Computed values

We ran r²SCAN on Hg at the B position (site 1 of 4) in ordered Ga0.75Al0.25BN2 in P3m1 (doped with 6.25% mercury) and found that its calculated widest gap in the density of states around EF is 2.972 eV and its calculated ε(lowest unoccupied) − ε(highest occupied) is 0.000 eV. We ran HSE06+D3(BJ) on silicon dichloride in Pnma and found that its calculated widest gap in the density of states around EF is 2.796 eV and its calculated ε(lowest unoccupied) − ε(highest occupied) is 2.796 eV. When Sb6STe8 in Cm is calculated with r²SCAN+D3(BJ), the calculated widest gap in the density of states around EF is 0.489 eV and the calculated ε(lowest unoccupied) − ε(highest occupied) is 0.489 eV. We ran DD-RSH-CAM on a neutral Sr vacancy defect in lithium strontium orthosilicate in I-42m (cell size N_atoms = 32) and found that its calculated widest gap in the density of states around EF is 5.248 eV, its calculated ε(lowest unoccupied) − ε(highest occupied) is 2.679 eV, its total magnetic moment per cell is 2 μB and its largest atomic spin magnetic moment is 0.461 μB. We ran r²SCAN+D3(BJ) on P at the S position (site 3 of 3) in CdHg2S3 (cadmium mercury sulfide) in Cc (1 out of 18) and found that its calculated widest gap in the density of states around EF is 0.350 eV and its calculated ε(lowest unoccupied) − ε(highest occupied) is 0.000 eV. We ran evGW0@r²SCAN on Al substituting for In in InGaBAs3 in Imm2 (1 in 5) and found that its calculated widest gap in the density of states around EF is 0.707 eV and its calculated ε(lowest unoccupied) − ε(highest occupied) is 0.707 eV. We ran r²SCAN+rVV10 on PtN2O2 in R-3m and found that its calculated widest gap in the density of states around EF is 2.011 eV and its calculated ε(lowest unoccupied) − ε(highest occupied) is 2.011 eV. When C at the P position (site 1 of 5) in In5AlP5As in Cm (1 out of 15) is calculated with EV93, the calculated widest gap in the density of states around EF is 1.181 eV and the calculated ε(lowest unoccupied) − ε(highest occupied) is 0.000 eV. When CsNbP2O8 in C2/m is calculated with r²SCAN, the calculated widest gap in the density of states around EF is 3.190 eV and the calculated ε(lowest unoccupied) − ε(highest occupied) is 3.190 eV. We ran HSE06 on a neutral native P interstitial in Ga4Al2P3As3 in Pm (cell size N_atoms = 24) and found that its calculated widest gap in the density of states around EF is 0.890 eV and its calculated ε(lowest unoccupied) − ε(highest occupied) is 0.000 eV. When ScGaAlN3 (scandium gallium aluminum nitride) in Cmc21 is calculated with r²SCANh, the calculated widest gap in the density of states around EF is 4.099 eV and the calculated ε(lowest unoccupied) − ε(highest occupied) is 4.099 eV. We ran HSE06 on a neutral Rb vacancy defect in ordered Rb0.5K0.5SbS2 in C2 (cell size N_atoms = 32) and found that its calculated widest gap in the density of states around EF is 2.140 eV and its calculated ε(lowest unoccupied) − ε(highest occupied) is 0.000 eV. When ordered Mg0.125Cd0.875Se0.5Te0.5 in Cm (middle pair) is calculated with HSE06, the calculated widest gap in the density of states around EF is 1.240 eV and the calculated ε(lowest unoccupied) − ε(highest occupied) is 1.240 eV. We ran HSE06 on Ge at the Pb position (site 2 of 2) in lead(II,IV) oxide in Pbam (1 out of 12) and found that its calculated widest gap in the density of states around EF is 1.742 eV and its calculated ε(lowest unoccupied) − ε(highest occupied) is 1.742 eV. In the lab, undoped Pb3O4 (red lead, P42/mbc) shows a band gap of 2.14 eV. When a free-standing 2D crystal of ordered HfS1.5Te0.5 is calculated with HISS, the calculated widest gap in the density of states around EF is 0.869 eV and the calculated ε(lowest unoccupied) − ε(highest occupied) is 0.869 eV. When Ba at the Rb position (6-fold site) in Rb3RhH6 (rubidium rhodium hydride) in Fm-3m (1 out of 12) is calculated with HSE06 (remark: doubtful: a hybrid seldom loses a moment, so this one has probably kept a false state from its start), the calculated widest gap in the density of states around EF is 3.950 eV, the calculated ε(lowest unoccupied) − ε(highest occupied) is 0.000 eV, the total magnetic moment per cell is 0.000 μB and the largest atomic spin magnetic moment is 0.000 μB. When Co substituting for Ta in wolframite InTaO4 in P2/c (1 in 4) is calculated with r²SCAN (remark: doubtful), the calculated widest gap in the density of states around EF is 1.361 eV. When a neutral Li interstitial in SrGeN2 in P21/c (cell size N_atoms = 32) is calculated with DD-r²SCANH (remark: doubtful), the calculated widest gap in the density of states around EF is 1.964 eV. We ran r²SCAN+D3(BJ) on Pb at the Sb position in SbAs3Te6 in P21/m (1 out of 4) and found that its calculated widest gap in the density of states around EF is 0.526 eV and its calculated ε(lowest unoccupied) − ε(highest occupied) is 0.000 eV. We ran HSE06 on P at the S position (site 2 of 3) in ordered ZnS0.6Se0.4 in R3m (doped with 11.1% phosphorus) (remark: doubtful: the k-mesh, or the interpolation on it, may be too coarse) and found that its calculated widest gap in the density of states around EF is 2.630 eV, its total magnetic moment per cell is 0.000 μB and its largest atomic spin magnetic moment is 0.000 μB. When Re at the In position in ε-indium(III) sulfide (1 out of 12) is calculated with r²SCAN (remark: doubtful), the calculated widest gap in the density of states around EF is 0.356 eV. Experiment gives undoped In2S3 (β, I41/amd) a band gap of 2.0 eV (direct). When a neutral Te vacancy (next to 1 S, 3 Sb and 2 Te) in InSb3S2Te4 in P1 (30-atom cell) is calculated with HSE06+D3(BJ), the calculated widest gap in the density of states around EF is 0.448 eV and the calculated ε(lowest unoccupied) − ε(highest occupied) is 0.000 eV. When Na2BaMgP2O8 in P-3 is calculated with LDA, the calculated widest gap in the density of states around EF is 5.095 eV and the calculated ε(lowest unoccupied) − ε(highest occupied) is 5.095 eV. We ran DD-RSH-CAM on PbN3Cl in P21/m and found that its calculated widest gap in the density of states around EF is 4.542 eV and its calculated ε(lowest unoccupied) − ε(highest occupied) is 4.542 eV.